Simulation summary

- InGaZnO4 in P2/m, In on Ga's site, Ga and Zn ordered in rows, charge 0, atom: In with 5 O at 2.07 to 2.22 Å, part of the defect: HSE06 ΔSCF on r2SCAN geometries (remark: such values missed their lab check, which had only other elements) core-level In 3d binding-energy shift (relative to the mean over In's sites in the perfect crystal) 0.13 eV
- breakdown of SiH2CH2CHCH2 already adsorbed on Co/Si-terminated CoSi(100) into CH2CHCH2* and SiH2*: harmonic transition-state theory on RPBE//rev-vdW-DF2 log10 of the forward rate constant in s⁻¹ (200 °C) 1.3, log10 of the forward rate constant in s⁻¹ (300 °C) 3.2, log10 of the forward rate constant in s⁻¹ (400 °C) 4.6, log10 of the backward rate constant in s⁻¹ (300 °C, per site at unit coverages) 5.7